DFT results

diamond cubic Si, Ga_Si-C_i, net magnetization 0 μB (q = +1), 1 μB (q = 0), metastable geometry for q = 0
functional: r2SCAN
remark: it has rearranged away from the named sites; one vibration describes it poorly; from an extrapolated curve; such values missed their lab check
SHR in charge state 0, from the geometry of charge state +1: 36

indium gallium zinc oxide (InGaZnO4) (space group P2/m), Mg_Zn-O_i, cation-ordered structure, lowest-energy configuration for each charge state
functional: DD-r²SCAN
remark: not checked against measurements
P_min (q = -2, EF at VBM), lowest principal value of the elastic dipole tensor Pij (P > 0 for expansion): -2.1 eV
intermediate principal double-force moment of the defect (elastic dipole, positive = expansive), charge -2, Fermi level at the top of the valence band: 10.7 eV
largest principal value of the elastic dipole tensor in charge state -2 with the Fermi level at the VBM (positive for lattice expansion): 16.2 eV

O(2×2)/Ru(0001) surface with hcp-site O at 1/4 ML coverage, C atom (bonded to 2 O and C) of intact adsorbed tBuCOOH, 0.99 nm⁻² coverage
functional: r²SCAN ΔSCF on r²SCAN+rVV10 geometries
remark: its lab check passed, but had no case like this
C 1s binding energy (referenced to the Fermi level, calibrated to one measured line): 287.45 eV

gas-phase dissociative ionization e⁻ + Mo(NtBu)Br2 → MoBr2⁺ + NtBu + 2 e⁻
functional: r²SCAN-D4//ωB97X-D3(BJ)
remark: not checked against measurements
thermodynamic threshold energy at 0 K: 13.16 eV